Calculated properties

1. InGaZnO₄ (amorphous, quench rate = 270 K/ps), O vacancy holding one H (charge 0; as H on metal; the missing O was bonded to 1 In and 3 Zn; nearest metals Zn at 1.9 Å, Zn at 2.1 Å, Zn at 2.3 Å, In at 2.5 Å and Ga at 3.7 Å): r2SCAN meta-GGA (remark: not checked against measurements; a learned potential made the glass; the structure isn't a minimum in HSE06; this form is never the stable one in HSE06) rms width of the whole ESR spectrum from In, Ga and H hyperfine coupling 548.8 mT, square root of the second central moment of the full EPR spectrum due to In, Ga and H hyperfine interactions without the nucleus contributing most 26.9 mT, effective fraction of the ~170-atom cell over which the spin is delocalised (participation ratio) 0.033
2. ZnS (zinc sulfide) (space group F4̄3m), under uniaxial tension along [110], all other stress components relaxed: r2SCAN meta-GGA smallest Christoffel matrix eigenvalue ρv² over all directions at 20% tensile strain 4.6 GPa
3. zinc-blende ZnTe, germanium-on-zinc substitution, global-minimum configuration found for each charge state: DD-r2SCAN (remark: not checked against measurements) V_rel (q = +2, EF = VBM) 14.8 Å³, defect relaxation volume in charge state +2 at EF = E_CBM 48.6 Å³, formation energy shift per percent of tensile biaxial (001) strain, q = +2, at EF = EV -43 meV/%, linear coefficient of E_f(ε) for uniaxial stress in the [110] direction, ε > 0 in tension, charge state +2, εF at the VBM -21 meV/%
4. SiO2 on Si(001), Si dangling bond (backed by three Si, a centre of the Pb family) near the interface, 0.9 Å into the Si from interface 1, total charge 0, reaction: Si-F + H2O → Si-OH + HF: HISS (remark: one path at one site in one model; the reactants have a lower arrangement; not checked against measurements) E(initial) w.r.t. isolated passivated site (q = 0) + gas-phase H₂O 0.40 eV